Simulation summary

When the (010) face of Ag<sub>2</sub>ZnIn<sub>2</sub>S<sub>5</sub> in Cm (7.9 Å slab) is calculated with DFT-HSE06, the calculated band-gap energy is 2.04 eV.
We ran PET-MAD-S 1.6 (machine-learned potential) on Hf substituting for Nb in TaNbMoP3 in Amm2 (1 in 5) and found that its energy of substitution is -0.46 eV.
We ran DFT (LDA) on the (10-10) face of MgCd<sub>2</sub>Se<sub>3</sub> in P-3m1 (13.7 Å slab) (remark: doubtful: it includes the strain energy of another functional's geometry) and found that its surface energy γ is 0.74 J m-2.
When an antimony-for-sulfur substitution (Sb<sub>S</sub>) (site 3 of 4) in Hg<sub>2</sub>Zn<sub>3</sub>S<sub>4</sub>Se in Cm (on 1 of 20 sublattice sites) is calculated with PET-MAD-S 1.6 (machine-learned potential), the energy of substitution is 2.21 eV.
We ran TASK on a 2D sheet of ordered In<sub>0.75</sub>Ga<sub>0.25</sub>Se in Cm (number of layers: 1) (remark: doubtful) and found that its IP is 6.13 eV.
When Zn substituting for Sn in Ba2Ga3Sn in Pmm2 (1 in 4) is calculated with DFT-r2SCAN, the cell parameter a is 4.498 angstrom, the b is 5.144 angstrom, the cell parameter along the c axis is 7.799 angstrom, the ⟨d⟩ from the doped site to its 3 NNs is 2.532 angstrom and the per-atom volume change ΔV/V<sub>0</sub> is -1.023 %.
When SrMnTeO<sub>6</sub> in P312 is calculated with PET-OMat-S (machine-learned potential), the lowest q = 0 optical phonon frequency ν<sub>opt</sub> (minus sign if imaginary) is 112.5 cm⁻¹.
We ran DFT-HSE06 on the (110) face of CuBiSF<sub>2</sub> in Cmcm (7.3 Å slab) and found that its E<sub>vac</sub> − E<sub>CBM</sub> is 2.93 eV.
We ran DFT-PBEsol on the (110) face of WIr<sub>2</sub>Al in P4/mmm (4.0 Å slab) and found that its DOS near E<sub>F</sub> (about ±0.2 eV) is 0.825 states/eV per atom.
We ran DFT-r2SCAN on titanium on a lattice site (Ti<sub>Ge</sub>) in Ge in P-3m1 (on 1 of 36 sublattice sites) (remark: doubtful) and found that its energy of substitution is 1.18 eV.
We ran PET-MAD-S 1.6 (machine-learned potential) on Ga<sub>4</sub>N<sub>3</sub>As in Cm and found that its heat of formation is -0.30 eV atom⁻¹.
We ran DFT-PBEsol on Cs2SeF4Cl2 in I4/m and found that its B<sub>0</sub> is 3 GPa.
When MgAg2Cu in I4/mmm is calculated with DFT-PBEsol, the B<sub>0</sub> is 101 GPa.
When Y2Sc3In3N8 in C2/m is calculated with r2SCAN+D3(BJ), the calculated widest DOS gap near the Fermi level E<sub>F</sub> is 1.807 eV and the calculated HOMO-LUMO gap is 1.807 eV.
We ran DFT-PBEsol on Y<sub>3</sub>CuSnSeS<sub>6</sub> in P1 (dopants close together) and found that its calculated widest DOS gap near the Fermi level E<sub>F</sub> is 1.480 eV and its calculated HOMO-LUMO gap is 1.480 eV.
We ran rev-vdW-DF2 on a zinc-for-platinum substitution (Zn<sub>Pt</sub>) (11-fold site) in Pt<sub>2</sub>Si in P31m (on 1 of 18 sublattice sites) and found that its DOS near E<sub>F</sub> (about ±0.4 eV) is 0.145 states/eV per atom.
When the (11-20) face of MoNi<sub>2</sub>Si<sub>3</sub> in R3m (3.7 Å slab) is calculated with DFT-r2SCAN, the surface energy γ is 1.83 J m-2.
When a gallium-for-silicon substitution (Ga<sub>Si</sub>) in Fe<sub>2</sub>Al<sub>3</sub>Si in Fd-3m (on 1 of 4 sublattice sites) is calculated with DFT-r2SCAN, the energy of substitution is 1.03 eV.
When Ba<sub>2</sub>Sr<sub>2</sub>SeTe<sub>3</sub> in Cmmm is calculated with DFT-PBEsol, the heat of formation is -1.81 eV atom⁻¹.
We ran DFT-HSE06 on the (010) surface of HfZr4CN4 in Imm2 (6.8 Å film) (remark: doubtful: it includes the strain energy of another functional's geometry) and found that its surface energy γ is 1.56 J m-2.
We ran r2SCAN+SOC on an yttrium-for-titanium substitution (Y<sub>Ti</sub>) (8-fold site) in D88 Ti<sub>5</sub>Si<sub>3</sub> (on 1 of 20 sublattice sites) and found that its energy of substitution is 2.45 eV.
We ran optPBE-vdW on Sr<sub>2</sub>UCu<sub>2</sub>S<sub>5</sub> in C2/m and found that its net magnetic moment μ is 0.20 μB/atom.
We ran DD-r2SCANH on YAlN2 in Pna21 and found that its calculated widest DOS gap near the Fermi level E<sub>F</sub> is 4.081 eV and its calculated HOMO-LUMO gap is 4.081 eV.
When Zn<sub>4</sub>SSe<sub>2</sub>Te in Amm2 is calculated with DFT-r2SCAN, the reciprocal of the direction-averaged inverse hole effective mass is 0.277 m0.
We ran EAM (force field) on TaW<sub>3</sub>Mo<sub>4</sub> in Immm and found that its mean atomic volume is 16.0 Å³/atom.
When the (100) face of orthorhombic GdAlO<sub>3</sub> (5.3 Å slab) is calculated with PBEsol+SOC, the IP is 5.60 eV.
When the (10-10) surface of TiNi2 in P63/mmc (8.1 Å film) is calculated with HSE03, the DOS near E<sub>F</sub> (about ±0.2 eV) is 0.922 states/eV per atom.
We ran vdW-DF2 on CoCuP in P4/nmm and found that its calculated band-gap energy is 0.00 eV.
We ran r2SCAN+D3(BJ) on I substituting for Se (site 3 of 3) in W2Se3Te in P-6m2 (1 in 18) and found that its cell parameter a is 3.359 angstrom, its cell parameter along the c axis is 26.89 angstrom, its ⟨d⟩ from the doped site to its 3 NNs is 2.814 angstrom and its per-atom volume change ΔV/V<sub>0</sub> is 1.063 %.
We ran DFT-HSE06 on the (100) surface of NaAgF2 in C2/m (8.2 Å film) and found that its calculated band-gap energy is 3.69 eV.
We ran DFT-r2SCAN on the (001) face of KSbF<sub>6</sub> in Fm-3m (9.0 Å slab) and found that its IP is 10.27 eV.
We ran DFT-PBEsol on a (11-20) slab of LaAuAs (thickness ≈ 9 Å, indices referred to the ordered cell, Ni substituted for the outermost Au) and found that its ⟨d<sub>NN</sub>⟩ is 2.557 angstrom, its vertical distance between the top and bottom atoms is 6.606 angstrom and its nearest-neighbour separation between a substitutional atom and the host film is 2.290 angstrom.